Computed values

r²SCAN run on V2ZnSn2 (space group P3m1, No. 156) (remark: the magnetic order is undecided) finished: total magnetic moment per atom = 0.16 μB per atom
r²SCAN run on AlGe3MoN5 (space group P-3m1) finished: total magnetic moment per atom = 0.00 μB per atom
r²SCAN run on LuV2Fe10 (space group Immm) finished: total magnetic moment per atom = 1.52 μB per atom; vs observed: LuV2Fe10 (ThMn12 type, I4/mmm): saturation moment per atom 1.19 μB (4.2 K)
r²SCAN run on PdSc2O4 (space group I4/mmm, No. 139) finished: total magnetic moment per atom = 0.00 μB per atom